Calculated properties

1. LaMnF6 (space group P2_1/c): r2SCAN+U magnetic moment 0.00 μ_B/atom
2. AsTe3 (space group Ia-3d): r2SCAN+rVV10 formation energy per atom 0.10 eV per atom
3. HfV2O5 (space group R-3m): r2SCAN+U magnetic moment 0.00 μ_B/atom
4. AgAlO2 (space group C2/m): r²SCAN magnetic moment 0.00 μ_B/atom
5. SrFe5P3 (space group Cmcm), (0 1 0)-oriented surface: r²SCAN E_vac − EF 3.32 eV
6. ScZn4Ge2 (space group P-3m1): r²SCAN cell volume per atom 18.2 Å³ per atom
7. La2SiOSe4 (space group P2_1), non-spin-polarized: r2SCAN+rVV10 calculated band-gap energy 1.52 eV
8. Ra2Sn (space group Pnma): r²SCAN magnetic moment 0.00 μ_B/atom
9. iron digermanide (FeGe2) (space group Fm-3m): r²SCAN formation energy per atom 0.21 eV per atom
10. ErCrCoSi2 (space group P4/nmm), (102) surface: r²SCAN E_vac − EF 3.77 eV
11. LaMg2ScO5 (space group P21/c): r²SCAN cell volume per atom 11.7 Å³ per atom
12. FeVO4 (space group I41md): r2SCAN+U crystal density 4.69 g/cm3, decomposition energy ΔEd (compound minus competing phases) 88 meV per atom [lab value: FeVO4 (P-1): density = 3.6 g/cm³]
13. Ni2Cr3Te6 (space group P-31m): r2SCANh (remark: the magnetic order is undecided) largest local moment 3.45 μB, magnetisation μ0M 0.00 T, energy change from FM to the most stable non-FM ordering -28 meV per magnetic atom
14. CoPd3Se4 (space group P4_2/m): r²SCAN crystal density 7.39 g/cm3, decomposition energy ΔEd (compound minus competing phases) 82 meV per atom, crystal binding energy relative to isolated atoms 3.68 eV per atom
15. Y2TaTe5 (space group P-1): r2SCAN+rVV10 cell volume per atom 32.0 Å³ per atom
16. BaCaPtAs2 (space group Cmc2_1): r²SCAN calculated band-gap energy 0.63 eV
17. Fe5ZrO8 (space group R3m): r²SCAN crystal density 5.34 g/cm3, decomposition energy ΔEd (compound minus competing phases) 100 meV per atom, crystal binding energy relative to isolated atoms 5.63 eV per atom
18. cubic sodium antimonate (space group Fd-3m), (3 3 1)-oriented surface: r²SCAN (remark: may be polar) E_surf 1.48 J m⁻²
19. CuAl3Te5 (space group P1): the RPA on formation and cohesion (on r2SCAN's orbitals) RPA formation energy -0.57 eV per atom, cohesive energy in the random-phase approximation 3.24 eV per atom
20. Hf3P4 (space group Amm2): r2SCAN+rVV10 calculated band-gap energy 0.00 eV
21. TiO2-II (space group Pbcn), (111) surface: r²SCAN ionization potential 7.54 eV [lab value: TiO2 (phase not stated): ionisation energy = 7.3 eV]
22. Pt3RhO5 (space group P4_2/m): r2SCAN+rVV10 (remark: the magnetic order is undecided) magnetic moment 0.00 μ_B/atom
23. ZnV2O4 (space group I41/a): r2SCAN+U elastic shear modulus 72 GPa, E-modulus 191 GPa
24. NaSmUO5 (space group P-1): r²SCAN formation energy per atom -3.25 eV per atom